Calculated properties

We ran r2SCAN on monoclinic Sn₂AuCuSc₂ [Pm] and found that its DOS(EF) (with SOC) is 0.10 per eV per atom.

When Ca2AgZn2 [C2/c] is calculated with r2SCAN, the electric field gradient (EFG) Vzz at zinc nuclei is 2.94 ×10²¹ V/m², the EFG asymmetry parameter η at the Zn site is 0.39, the abs(CQ) for Zn is 8.67 MHz and the max. NQR freq. (Zn) is 2.53 MHz.